First-principles data

Q: What does RPBE//r2SCAN+rVV10 give for the reaction OH(surface) + HCl(g) → Cl(surface) + H2O(g) on 4H-SiC(0001) slab with each top Si singly terminated by OH, after one-for-one replacement of OH with Cl to a coverage of 6.1 Cl/nm² (surface unit cell of 0.98 nm²) (remark: r2SCAN+rVV10 missed its lab check on metals; on the hexagonally stacked one of this polytype's two terraces; the starting surface has a lower form)?
A: The integral reaction energy at this coverage, averaged from zero coverage is 0.57 eV and the avg. reaction energy, initial coverage 3.1 nm⁻², final coverage as stated is 0.63 eV.

Task: estimate the r2SCAN+rVV10 result for rock salt AlN with Zn on 25% of the cation sites and Ti on 25% of the cation sites (stress-free, one quasi-random Al24Zn12Ti12N48 cell).
Answer: effective coordination number of Al 5.8, average bond length of Al 2.043 angstrom, effective coordination number of Ti 5.7, average bond length of Ti 2.053 angstrom, effective coordination number of Zn 5.9 and average bond length of Zn 2.155 angstrom

Task: estimate the optB88-vdW//rev-vdW-DF2 result for the reaction Al(Me-amd)(CH3)2* → Al(CH3)2* + Me-amd* on Ru(0001) (Me-amd: N,N'-dimethylacetamidinate) (remark: this method puts whole depositions too far uphill; a bond is so stretched that an adsorbate may be little more than its pieces).
Answer: ΔEr (each adsorbed species calculated separately) 0.11 eV

Task: estimate the ωB97M-V/SMD//B3LYP-D4 result for the fourth transition state in the aqueous cleavage of the Si-N bond of SiF3-N(SiH3)2 (a cluster model of silicon nitride) by water (helped by ethylenediamine) (3 further explicit waters, etchant at 1 mol/L, associative path; at this point: H transfer).
Answer: WBI(Si–N_leaving) 0.44, intrinsic atomic orbital partial charge on the central silicon atom 1.89 e and IAO atomic charge on the departing N atom -1.22 e

Task: estimate the r2SCAN+rVV10 result for atomic H adsorbed on Ge(100)-(2×1), with one H on each dimer atom (areal density of adsorbates: 0.78 nm⁻²) (remark: not checked against measurements; at best metastable, as a reacted form is lower in r2SCAN+rVV10; a bond of the surface opens).
Answer: adsorption energy, defined as E(adsorbate/surface) − E(surface) − E(free adsorbate) -1.35 eV and adsorption energy E_ads, with ½ E(H2) as the adsorbate reference 0.99 eV

Task: estimate the RPBE//rev-vdW-DF2 result for the fragmentation of adsorbed SiICH3 into CH3 and SiI adspecies on Si-terminated TaSi2(10-12) (remark: not checked against measurements).
Answer: ΔEr (each adsorbed species calculated separately) -0.36 eV

Q: What does r2SCAN + harmonic transition-state theory give for an N vacancy near the interface of Si3N4 deposited on the polar faces of GaN (5.3 Å into the amorphous Si3N4 from interface 2, the N face, (000-1), of GaN against Si3N4, total charge +2, reaction: H in the N vacancy → the vacancy + H on a nearby anion) (remark: one path at one site in one model; a route with other bond changes is lower; only H's modes are counted; no tunnelling; not checked against measurements)?
A: The H/D KIE for the forward step at 125 °C is 1.7, the H/D KIE for the forward step at 400 °C is 1.5, the kinetic isotope effect on the reverse rate constant, kH/kD, at 125 °C is 4.0 and the kinetic isotope effect on the reverse rate constant, kH/kD, at 400 °C is 2.4.

Q: What does B3LYP-D4/C-PCM give for the first transition state in the aqueous cleavage of the Si-O bond of Si(OH)3-OSiH3 (a cluster model of SiO2) by HF with H3PO4 (3 further explicit waters, etchant at 1 mol/L, its parts already together, associative path; at this point: Si-F forms)?
A: The d(Si–O) for the bond to the leaving group is 1.652 angstrom, the magnitude of the imaginary vibrational frequency is 161 1/cm, the d(Si–F) of the forming bond is 2.176 angstrom and the ∠(incoming group···central atom–leaving group) is 178 deg.

Task: estimate the r2SCAN+rVV10 result for the reaction PCl3 → PCl2* + Cl* on amorphous HfO2 with 6.7×10¹⁴ OH/cm² (1.19 nm² surface unit cell) (remark: one patch of a glass that a learned potential made; other bonds change too).
Answer: r(P–O) for the bond formed, product structure 1.57 angstrom and r(Cl–Hf) for the bond formed, product structure 2.56 angstrom

Task: estimate the r2SCAN-D4//ωB97X-D3(BJ) result for gaseous (SiMe2OMe)2O (name: 1,3-dimethoxytetramethyldisiloxane) (remark: not checked against measurements).
Answer: IE_ad (rearranged cation structure) 8.31 eV

Task: estimate the PBEsol on HSE06 geometries result for an N dangling bond (backed by two Si) (charge -1; 1.8 Å into the amorphous SiO2 from the interface; nearest its centre are N at 0.0 Å, Si at 1.6 Å and Si at 1.6 Å) in a stack of N-incorporated SiO2 on Si(001) (remark: atoms' shifts narrowly missed their lab check; one small model of the interface).
Answer: initial-state Si 2p binding energy shift due to the defect, for a single atom 3.7 Å from the defect centre -0.57 eV

Task: estimate the r2SCAN+rVV10 with PBEsol's Born charges and ε∞ result for rutile TiO2 with 1 Mg for Ti and 1 O vacancy in 8 formula units (lowest arrangement found, (101) film clamped to the lattice of MoO2, space group P1, the ideal rutile cell's axes, single domain at 0 K and fixed strain) (remark: this method missed its lab check; for one orientation of the dopants; the cell is polar, so this may be a frozen ferroelectric's response; undoped rutile TiO2 comes out much too soft).
Answer: mean static dielectric constant ε0 93.7, static dielectric constant perpendicular to the film 78.5, static dielectric constant along a 83.3, εb(0) 70.5 and static permittivity εc 127